Calculated properties

| Compound | Case | Method | Remark | Result |
|---|---|---|---|---|
| gaseous tris(dimethylamido)indium (In(NMe2)3) | In atom (bonded to 3 N), single molecule in vacuum | RPBE ΔSCF on r2SCAN+rVV10 geometries | its lab check passed, but lacked some of these elements; its calibration, in a metal, may not carry over | core-level In 3d5/2 binding energy (from the vacuum level, calibrated to one measured line) 450.01 eV |
| clean (10-10) surface of AlN | In atom (bonded to 3 C, and to 2 N and Al of the surface) of intact adsorbed InMe3, adsorbed at an areal density of 1.08/nm² | HSE06 ΔSCF on r2SCAN+rVV10 geometries | its lab check passed, but had no case like this; partly dissociated, with a bond stretched by over 18%; its calibration, in a metal, may not carry over; at best metastable, as a reacted form is lower | core-level In 3d5/2 binding energy (from the vacuum level of the adsorbate-free surface, calibrated to one measured line) 450.03 eV |
| surface-hydroxylated (0001) α-Al2O3 (areal density of bridging OH = 15.3 nm⁻²) | In atom (bonded to 3 C, and to O of the surface) of intact adsorbed InMe3, adsorbed at an areal density of 0.73/nm² | r2SCAN ΔSCF on r2SCAN+rVV10 geometries | its lab check passed, but had no case like this; its calibration, in a metal, may not carry over | core-level In 3d5/2 binding energy (from the vacuum level of the adsorbate-free surface, calibrated to one measured line) 448.46 eV |
| clean surface of InGaZnO4 in the amorphous phase | surface In atom (bonded to 4 O, and to F of the adsorbate; 4.1 Å below the adsorbate-free surface's top heavy atom) beside reacted HF (split into F (on In and Zn) and H (on O)), adsorbed at an areal density of 0.86/nm² | r2SCAN ΔSCF on r2SCAN+rVV10 geometries | its lab check passed, but had no case like this; one small patch, and a learned potential made the glass; its calibration, in a metal, may not carry over; other products may be lower | core-level In 3d5/2 binding energy (from the vacuum level of the adsorbate-free surface, calibrated to one measured line) 450.76 eV |
| hydroxylated wurtzite ZnO(0001) (5.6 bridging OH/nm²) | In atom (in CH4InO; bonded to O and C, and to 2 O of the surface) of the adsorbed product of the step O-InMe2* + H2O → O-InMe(OH)* + CH4 (earlier: InMe3 binds at O-H and loses Me as CH4), adsorbed at an areal density of 0.92/nm² | PBEsol ΔSCF on r2SCAN+rVV10 geometries | its lab check passed, but had no case like this; the slab has an unscreened polarization field; the slab's own field lowers the top's lines by roughly 0.2 eV against the substrate's; its calibration, in a metal, may not carry over; the product may have lower forms | core-level In 3d5/2 binding energy (from the vacuum level of the adsorbate-free surface, calibrated to one measured line) 447.80 eV |
| clean (110) surface of InP | surface In atom (bonded to 3 P, and to Cl of the adsorbate; 0.4 Å below the adsorbate-free surface's top heavy atom; one of 2 alike) beside intact adsorbed HfCl4, adsorbed at an areal density of 0.68/nm² | HSE06 ΔSCF on r2SCAN+rVV10 geometries | its lab check passed, but had no case like this; its calibration, in a metal, may not carry over | core-level In 3d5/2 binding energy (from the vacuum level of the adsorbate-free surface, calibrated to one measured line) 449.25 eV |
| bare (111)-oriented copper surface | In atom (in CH3In; bonded to C, and to 3 Cu of the surface) of reacted InMe3 (split into CH3In (on Cu) and 2 × CH3 (on Cu)), adsorbed at an areal density of 1.14/nm² | RPBE ΔSCF on r2SCAN+rVV10 geometries | its lab check passed, but had no case like this; its calibration, in a metal, may not carry over; other products may be lower | core-level In 3d5/2 binding energy (from the Fermi level, calibrated to one measured line) 444.12 eV |
| bare (0001)-oriented ruthenium surface | In atom (in CH3In; bonded to C, and to 3 Ru of the surface) of reacted InMe3 (split into CH3In (on Ru) and 2 × CH3 (on Ru)), adsorbed at an areal density of 0.99/nm² | PBEsol ΔSCF on r2SCAN+rVV10 geometries | its lab check passed, but had no case like this; its calibration, in a metal, may not carry over; other products may be lower | core-level In 3d5/2 binding energy (from the Fermi level, calibrated to one measured line) 443.74 eV |
| hydroxylated bixbyite In2O3(111), with 3.4 bridging OH per nm² | surface In atom (bonded to 5 O; 1.5 Å below the adsorbate-free surface's top heavy atom) beside the adsorbed product of the step O-H* + Hf(NMe2)4 → O-Hf(NMe2)3* + HNMe2, coverage 0.56 per nm² | r2SCAN ΔSCF on r2SCAN+rVV10 geometries | its lab check passed, but had no case like this; its calibration, in a metal, may not carry over; the product may have lower forms; less sure, as electrons probably drifted into a level that the hole pulls down | core-level In 3d5/2 binding energy (from the vacuum level of the adsorbate-free surface, calibrated to one measured line) 448.74 eV |
| α-cristobalite SiO2(101) with 4.9 single silanols per nm² | In atom (in Cl3HHfInO2; bonded to 2 O, and to 2 O of the surface) of the adsorbed product of the step In-O-H* + HfCl4 → In-O-HfCl3* + HCl (earlier: InMe3 binds at O-H and loses Me as CH4, then H2O replaces the grafted group's Me with OH, releasing CH4 (twice)), coverage 0.61 per nm² | r2SCAN ΔSCF on r2SCAN+rVV10 geometries | its lab check passed, but had no case like this; its calibration, in a metal, may not carry over; the product may have lower forms | core-level In 3d5/2 binding energy (from the vacuum level of the adsorbate-free surface, calibrated to one measured line) 451.45 eV |
| clean (0001) surface of β-Si3N4 | In atom (bonded to 2 C, and to N of the surface) of intact adsorbed InMe3, adsorbed at an areal density of 0.67/nm² | r2SCAN ΔSCF on r2SCAN+rVV10 geometries | its lab check passed, but had no case like this; the surface is metastable, as it has a lower form; partly dissociated, with a bond stretched by over 18%; its calibration, in a metal, may not carry over; at best metastable, as a reacted form is lower | core-level In 3d5/2 binding energy (from the vacuum level of the adsorbate-free surface, calibrated to one measured line) 450.91 eV |
| bare (110)-oriented molybdenum surface | In atom (bonded to 3 C, and to 3 Mo of the surface) of intact adsorbed InMe3, adsorbed at an areal density of 0.89/nm² | RPBE ΔSCF on r2SCAN+rVV10 geometries | its lab check passed, but had no case like this; partly dissociated, with a bond stretched by over 18%; its calibration, in a metal, may not carry over; at best metastable, as a reacted form is lower | core-level In 3d5/2 binding energy (from the Fermi level, calibrated to one measured line) 443.53 eV |